At the GGA-PBEsol level, a single Ru adatom on Cu(111) with 0.25 ML W substituted into the top layer (remark: the same calculation in r2SCAN+rVV10 missed its lab check on metal adatoms; the adatom is metastable, as it's lower once it enters or rearranges the surface; the added element's arrangement is assumed) shows an adsorption energy referenced to the isolated gas-phase atom (negative if bound) of -6.339 eV. At the scalar-relativistic CCSD(T) level, a single gas-phase pair of neutral Ca and W atoms (lowest-energy spin-unrestricted solution found) (remark: unlike r2SCAN's) shows a net number of unpaired spins at a separation of 1.4 Å of 2, a net number of unpaired spins at a separation of 1.5 Å of 2, a net number of unpaired spins at a separation of 1.6 Å of 2, a net number of unpaired spins at a separation of 1.8 Å of 2 and a net number of unpaired spins at a separation of 2.2 Å of 6. According to r2SCAN+rVV10, ZrCl4 adsorbed on bare NiSi(010), in the setting Pnma, whose b is the shortest axis (coverage 0.89 per nm², intact) (remark: the thin slab distorts; the surface is metastable, as it has a lower form; a bond of the surface opens) has a shortest adsorbate–surface Zr–Si distance of 2.80 angstrom, a shortest adsorbate–surface Zr–Ni distance of 2.87 angstrom, a shortest adsorbate–surface Cl–Ni distance of 2.29 angstrom, a shortest adsorbate–surface Cl–Si distance of 2.18 angstrom and a maximum change in Zr–Cl bond length upon adsorption of 0.353 angstrom. At the HISS level, O_i in a-InGaZnO4 (quench rate 270 K/ps) (at a site where it rests at charge 0 as a peroxide ion, with O bonded to Zn at 2.02 Å, Ga at 2.06 Å, and O bonded to Ga at 1.98 Å, Zn at 2.03 Å) (remark: a learned potential made the glass; not checked against measurements, and a related check on crystals missed; one site in one model; includes a lasting rearrangement of the glass) shows a charge-state transition level (0/2−) under the CBM of 1.65 eV and a charge-state transition level (0/2−) referenced to the VBM of 1.88 eV. At the LAK ΔSCF on r2SCAN geometries level, a Ti atom (bonded to 1 F at 1.98 Å and 5 N at 1.99 to 2.13 Å; bonded to the added F; 0.4 Å into the electrode from the electrode's outer plane) at F on O's site (1.6 Å into the monoclinic HfO2(010) from the electrode's outer plane) in a stack of monoclinic HfO2(010) slab contacted on both sides by TiN(001), with a surplus of 7.5 O atoms nm⁻² (remark: atoms' shifts narrowly missed their lab check; one small model of the interface) shows a ΔBE (Ti 2p, same atom, with defect minus without) of -0.27 eV. According to harmonic transition-state theory on RPBE//rev-vdW-DF2, the decomposition of CH3* to CH2* and H* on the Sc/Si-terminated (010) surface of ScSi indexed with c < a < b (remark: the program warned about an electronic state) has a log10(k_1/s⁻¹), forward step, T = 200 °C of -3.9, a log10(k_1/s⁻¹), forward step, T = 300 °C of -1.0, a log10(k_1/s⁻¹), forward step, T = 400 °C of 1.0 and a common logarithm of the rate constant of the back reaction in s⁻¹ per site, at 300 °C and unit coverages of 5.0. According to LAK on r2SCAN geometries, an O atom (bonded to 1 Ga and 2 Zn at 1.82 to 1.94 Å) in amorphous In-Ga-Zn oxide (In:Ga:Zn = 1:1:4) (defect-free, quenched sample 3) (remark: such values missed their lab check; a learned potential made the glass) has a NQCC C_Q for ¹⁷O of 3.76 MHz. At the PBE0-D3(BJ)//ωB97X-D3(BJ) level, the gas-phase dissociative electron attachment e⁻ + ZrCl3(OtBu) → ZrCl3 + OtBu⁻ (remark: not checked against measurements) shows a 0 K thermochemical limit for the reaction of 3.36 eV. According to harmonic transition-state theory on rev-vdW-DF2, the surface reaction Ti(NH)I3_ads → Ti(NH)I2_ads + I_ads on TiN(100), N/Ti termination (remark: this method missed its lab check on barriers) has a log10(k_1/s⁻¹), forward step, T = 200 °C of 7.8, a log10(k_1/s⁻¹), forward step, T = 300 °C of 8.7, a log10(k_1/s⁻¹), forward step, T = 400 °C of 9.3 and a common logarithm of the rate constant of the back reaction in s⁻¹ per site, at 300 °C and unit coverages of 11.0. At the rev-vdW-DF2//r2SCAN+rVV10 level, the reaction MoO2Br2 → MoO2Br* + Br* on hydroxylated monoclinic ZrO2 (-111) surface with a bridging OH density of 4.5 nm⁻² (cell footprint 1.33 nm²) (remark: r2SCAN+rVV10 missed its lab check on barriers; an approximate top, which may be no true saddle; an unconfirmed saddle; includes a rearrangement of the surface; the adsorbed molecule has a nearly broken bond) shows a transition-state energy relative to the adsorbed state of 0.04 eV. According to DD-RSH-CAM, C_i in ceria (CeO2) [Fm-3m, cubic] (remark: r2SCAN misplaces the host's 4f levels; a lower state may be missing; this method missed its lab check) has a charge-state transition level (4+/3+) referenced to the VBM of 3.12 eV and a charge-state transition level (4+/3+) under the CBM of 2.02 eV. At the PBEsol on r2SCAN geometries level, nitrogen occupying the carbon site at a single Shockley fault with (4,2) stacking on the (0001) plane of SiC [P6_3mc, hexagonal] (6H, Zhdanov sequence towards the Si face, q = +1) (remark: not checked against measurements) shows a dopant segregation energy at the site closest to the fault plane, taken from the side of the polar fault with the lower dopant energy, negative values meaning segregation is favored of 0.111 eV and a minimum segregation energy over sites near the planar fault, for the side of the polar fault on which the defect has the lower energy, negative if bound to the fault of 0.016 eV. According to r2SCAN+rVV10, AlCl3 adsorbed on Co(0001), with a full layer of H in fcc hollows (coverage 1.19 per nm², intact) has a shortest adsorbate–surface Al–H distance of 1.94 angstrom and a maximum change in Al–Cl bond length upon adsorption of 0.038 angstrom. According to r2SCAN+rVV10, a Si dangling bond (backed by two O and one Ge) near the interface of SiO2 on Ge(001) (1.1 Å into the amorphous SiO2 from interface 2, total charge 0, reaction: Si• + HF → Si-F + H) (remark: one path at one site in one model; the released atom ends up bonded, not free; not checked against measurements) has an energy barrier from the initial state to the transition state of 0.12 eV. At the r2SCAN+rVV10 level, a 3-atom Rh cluster on Si(100)-(2×1), with one NH2 and one H on each dimer, and every NH2 on the same side of the row (lowest form found, including any reaction with the surface) (remark: may include a change of the surface itself; an atom lies within the surface; it reacts with the surface, and a lower structure may well be missing) shows a smallest Rh-Rh separation within the cluster of 2.93 angstrom, a closest contact with a surface H atom of 1.78 angstrom, a cluster charge by Bader (QTAIM) partitioning of -2.85 e, a net spin magnetization of the cluster by Hirshfeld partitioning of 0.3 μB and an E_adh (vs. isolated cluster at its as-adsorbed geometry, positive if bound) of 13.47 eV. At the a collision-limit estimate on CCSD(T)//PBE0-D3(BJ) level, the gas-phase reaction B(NEtMe)3 → B(NEtMe)2 + NEtMe (remark: not checked against measurements) shows a log10 of the upper-bound first-order rate constant (s⁻¹) in the high-pressure limit at 200 °C of -28.6, a log10 of the upper-bound first-order rate constant (s⁻¹) in the high-pressure limit at 300 °C of -19.9 and a log10 of the upper-bound first-order rate constant (s⁻¹) in the high-pressure limit at 400 °C of -13.8.